- orthorhombic RhCo5 (Cmmm): r²SCAN saturation magnetization 1.77 T, spin polarization at EF -59 %
- Yb (P63/mmc): r²SCAN Yb–Yb nearest-neighbor distance 3.66 Å
- tetragonal InNb5Ta4 (P4/mmm): r²SCAN compression modulus 174 GPa
- La8Si5Sb (I-4): r²SCAN reflectance at a wavelength of 450 nm 44 %, reflectance at a wavelength of 550 nm 43 %, reflectance at a wavelength of 633 nm 43 %, reflectance at a wavelength of 650 nm 43 %
- monoclinic Tl2Na2P2S6 (C2/m): r2SCAN+rVV10 me* 0.51 mₑ
- cubic BiBa3O (Pm-3m): r2SCAN+rVV10 number of electrons in occupied 5p states per Ba atom 5.9, centroid of the occupied Ba 5p PDOS (EF = 0) -14.74 eV, number of electrons in occupied 6s states per Bi atom 1.8, centroid of the occupied Bi 6s PDOS (EF = 0) -11.02 eV, number of electrons in occupied 6p states per Bi atom 4.7, centroid of the occupied Bi 6p PDOS (EF = 0) -2.62 eV
- orthorhombic Ir4MgB3 (Pmmm): r²SCAN electronic density of states at the Fermi level N(EF) 0.26 per eV per atom
- orthorhombic Pu2CuTlSe4 (Cmcm): r2SCAN+rVV10 electron DOS effective mass 6.2 mₑ, conduction-band effective DOS at 300 K 3.9e+20 cm⁻³, separation between the lowest conduction band and the next one of the same spin 0.00 eV, hole effective mass mh* 2.1 mₑ, mdh* 2.4 mₑ, effective density of states in the valence band at 300 K 9.3e+19 cm⁻³
- orthorhombic AuMgRbTe2 (Cmme): HSE06 computed minimum direct band gap 2.95 eV, bandgap calculated with spin–orbit coupling (SOC) 2.58 eV, computed smallest same-k valence-to-conduction gap with SOC 2.81 eV
- trigonal MgCaSrBaSi2O8 (P3m1): r²SCAN energy separation ΔE to the next valence band 0.05 eV
- KTl2Pb2Br7 (Imm2): r2SCAN+rVV10 distance between the nearest lead and bromine atoms 2.84 Å, distance between the nearest thallium and bromine atoms 3.23 Å, distance between the nearest potassium and bromine atoms 3.38 Å
- rhombohedral Fe17Gd2 (R-3m): r²SCAN ρλ along the worst axis 24.4 ×10⁻¹⁶ Ω m², transport spin polarisation 80 %
- monoclinic Al13Fe4 (C2/m): r²SCAN distance between the nearest iron and aluminum atoms 2.37 Å, Al–Al nearest-neighbor distance 2.51 Å
- orthorhombic PdCoCa2O5 (Cmc21): HSE06 computed band-gap energy 1.37 eV
- orthorhombic PtOF2 (Pca21): r2SCAN+rVV10 shifted to the HSE06 gap na(589 nm) 2.53, RI at 589 nm (along b) 2.38, refractive index nc at 589 nm 2.49
- orthorhombic FeZr2Sc (Imm2): r²SCAN Sc-site Vzz 3.53 ×10²¹ V/m², scandium electric field gradient (EFG) asymmetry parameter 0.19, Sc quadrupolar coupling constant CQ (absolute value) 18.8 MHz, highest nuclear quadrupole resonance frequency of scandium 4.01 MHz, Fe-site Vzz 2.06 ×10²¹ V/m², iron electric field gradient (EFG) asymmetry parameter 0.69